First-principles data

compound & space group & system & theory & result \\
\hline
rhombohedral C$_{2}$O$_{6}$SrZn & R-3, rhombohedral & (0001) surface plane & r2SCAN+rVV10 & E$_{surf}$ 0.80 J/m^2 \\
triclinic CF$_{5}$NS$_{2}$ & P-1, triclinic & - & derived from diffusion Monte Carlo on cohesion (with LDA's fixed nodes) and from the RPA on formation and cohesion (on r2SCAN's orbitals) & RPA underestimate of E$_{coh}$ 0.21 eV per atom \\
tetragonal LiSbSc & P4/nmm, tetragonal & - & the relaxation of a second structure type (r2SCAN) & ΔE$_{g}$^DFT (initial phase → half-Heusler) 0.00 eV; ΔV/V$_{initial}$ (initial phase → half-Heusler) 16.6 % \\
orthorhombic GdNaO$_{6}$Ti$_{2}$ & Pmn2$_{1}$, orthorhombic & (110) surface plane & r2SCAN+U & E$_{surf}$ 1.28 J/m^2 \\